Simulation summary

HfZrMoZn (P4mm), (110) face, 11.9 Å film by r²SCAN+SOC (remark: doubtful: it includes the strain energy of another functional's geometry) -> surface energy 2.01 J/m²
Ca5PdAg4 (P4/mmm), (101) face, 10.6 Å film by PET-OMat-S (machine-learned potential) -> surface energy 0.64 J/m²
WMo9 (P4/mmm), (101) face, 9.2 Å film by DFT-HSE06 (remark: doubtful: it includes the strain energy of another functional's geometry) -> surface energy 3.66 J/m²
MgPt2Al (I4/mmm), (100) surface, 6.1 Å film by DFT (LDA) (remark: doubtful: it includes the strain energy of another functional's geometry) -> surface energy 1.77 J/m²
LaNiGeN (P4/nmm), (100) face, 3.8 Å film by DFT-r2SCAN -> surface energy 1.17 J/m²
ZrNb2N (P4/nmm), (100) surface, 9.8 Å film by HISS (remark: doubtful: it includes the strain energy of another functional's geometry) -> surface energy 2.52 J/m²
Co8Ga (I4/mmm), (001) surface, 7.0 Å film by PET-OMat-S (machine-learned potential) -> surface energy 2.41 J/m²
Ca5Pd4Ag (P4/mmm), (101) surface, 6.9 Å film by DFT-r2SCAN -> surface energy 1.11 J/m²
Ti3MoRh (Cmcm), (001) surface, 6.6 Å film by DFT-PBEsol -> surface energy 2.37 J/m²
Lu2Pt (Pnma), (010) face, 9.2 Å film by CHGNet 0.3.0 (machine-learned potential) -> surface energy 0.69 J/m²
UOs2 (P6_3/mmc), (10-10) face, 14.0 Å film by r²SCAN+rVV10 -> surface energy 3.04 J/m²
Ni2ZrGe2 (P4/nmm), (100) face, 7.6 Å film by DFT-r2SCAN -> surface energy 1.62 J/m²
Sb5Se5S2 (C2/m), (100) face, 19.7 Å film by DFT-PBEsol -> surface energy 0.34 J/m²
YAuO (P4/nmm), (100) face, 5.7 Å film by MACE-MPA-0 (machine-learned potential) -> surface energy 0.96 J/m²
Nb3CN2 (Immm), (001) face, 18.8 Å film by DFT-PBEsol -> surface energy 2.17 J/m²
Sr2Ca6Ir (Fm-3m), (111) surface, 6.5 Å film by DFT-HSE06 (remark: doubtful: it includes the strain energy of another functional's geometry) -> surface energy 0.36 J/m²
In2GaAs2Sb (I-4m2), (100) face, 6.4 Å film by r²SCAN+rVV10+SOC (remark: doubtful: it includes the strain energy of another functional's geometry) -> surface energy 0.67 J/m²
Sc4PtCu2Al (R-3m), (11-20) face, 6.9 Å film by DFT-HSE06 (remark: doubtful: it includes the strain energy of another functional's geometry) -> surface energy 1.41 J/m²
Sc5Sb4Se (Immm), (001) face, 10.1 Å film by DFT-HSE06 (remark: doubtful: it includes the strain energy of another functional's geometry) -> surface energy 1.15 J/m²
NaRaIrH6 (F-43m), (110) surface, 11.2 Å film by r²SCAN+rVV10+SOC -> surface energy 0.47 J/m²
KHS (potassium hydrogen sulfide) (Cmcm), (100) face, 9.3 Å film by DFT-PBEsol -> surface energy 0.18 J/m²
K3InBr4 (I4/mmm), (100) face, 13.1 Å film by DFT-HSE06 -> surface energy 0.09 J/m²
V4Rh (C2/m), (010) face, 8.3 Å film by SevenNet-l3i5 (machine-learned potential) -> surface energy 2.24 J/m²
Hf2MoPd (Fm-3m), (110) surface, 4.6 Å film by DFT-r2SCAN -> surface energy 2.04 J/m²